orthorhombic Hf-Ni-Pt compound Hf3NiPt2 (space group Cmcm, orthorhombic) | r2SCAN meta-GGA | signed distance to the hull of all other phases (positive above) 23 meV/atom | total density of states (TDOS) at E_F 0.50 per eV per atom
orthorhombic Ti2Os3Si (titanium osmium silicide) (space group Immm, orthorhombic) | r2SCAN meta-GGA | signed distance to the hull of all other phases (positive above) 23 meV/atom | total density of states (TDOS) at E_F 0.07 per eV per atom
orthorhombic BiScO3 (bismuth scandium oxide) (space group Pnma, orthorhombic) | r2SCAN meta-GGA | signed distance to the hull of all other phases (positive above) 24 meV/atom
HfAs2O7 (space group C2) | r2SCAN meta-GGA | signed distance to the hull of all other phases (positive above) 8 meV/atom
orthorhombic ZnRe2N4 (zinc rhenium nitride) (space group Pbcm, orthorhombic) | r2SCAN meta-GGA | signed distance to the hull of all other phases (positive above) -92 meV/atom
trigonal Ag2Hg2TiF18 (silver mercury titanium fluoride) (space group P-3, trigonal) | r2SCAN+rVV10 (remark: with spin-orbit coupling) | signed distance to the hull of all other phases (positive above) 45 meV/atom
triclinic KTl7U2O10 (potassium thallium uranium oxide) (space group P1, triclinic) | r2SCAN meta-GGA | signed distance to the hull of all other phases (positive above) 14 meV/atom
hexagonal Y-Pu compound YPu2 (space group P6/mmm, hexagonal) | r2SCAN meta-GGA (remark: with spin-orbit coupling) | signed distance to the hull of all other phases (positive above) 64 meV/atom